First-principles data

Crystal & Space group & System & Method & Formation energy from the elements [eV/atom] \\
\hline
MgCr$_{2}$As$_{2}$ & No. 137 & - & r2SCAN+rVV10 & -0.24 \\
SiN$_{2}$O$_{7}$ & No. 7 & - & r2SCAN+rVV10 & -1.04 \\
Mn$_{4}$H$_{3}$ & No. 111 & - & r2SCAN meta-GGA & -0.04 \\
V$_{3}$BC$_{2}$ & No. 5 & non-spin-polarized & r2SCAN meta-GGA & -0.68 \\
Ca2Cu5Co4AuGe4O24 & P2/m & - & r2SCAN meta-GGA & -1.41 \\
In$_{2}$Al & No. 14 & - & r2SCAN meta-GGA & 0.02 \\
Hf$_{3}$Te$_{5}$ & No. 2 & - & r2SCAN+rVV10 & -0.94 \\
SnGe$_{2}$Sb & No. 166 & - & r2SCAN+rVV10 & 0.06 \\
NaAlGe$_{2}$P$_{4}$ & No. 82 & - & HSE06 hybrid DFT & -0.19 \\
Sc$_{4}$MoN$_{4}$ & No. 63 & - & r2SCAN meta-GGA & -1.87 \\
CoAlCrBSe6 & P-1 & - & r2SCAN+rVV10 & -0.48 \\
W$_{2}$Al$_{4}$Si & No. 10 & - & r2SCAN meta-GGA & -0.20 \\
BiPtO4 & R-3m & - & r2SCAN+rVV10 & -0.64 \\
LaVO$_{4}$ & No. 63 & - & r2SCAN meta-GGA & -3.25 \\
K3Cu2Cl9 & C2/c & - & r2SCAN meta-GGA & -1.28 \\
CuCo$_{2}$Se$_{3}$ & No. 11 & - & r2SCAN+rVV10 & -0.23 \\